compound, space group, method, result
orthorhombic CuBe2AlTe4, Pmn21, HSE06 with spin-orbit coupling, minimum direct gap minus fundamental gap from HSE06 with spin-orbit coupling 0.33 eV; decrease in the HSE06 bandgap on including SOC 0.23 eV
Ni4Zn2AlGe, P4/mmm, r2SCAN meta-GGA, mean atomic volume 11.7 Å³ per atom